Computed values

hybrid DFT (HSE06) predicts that triclinic LaLu₃W₆O₂₄ (P1, No. 1) (remark: doubtful: it includes the strain energy of another functional's geometry) has a ΔE_mix vs. C2/c La₂W₃O₁₂ and C2/c Lu₂W₃O₁₂ of 7.474 meV/atom.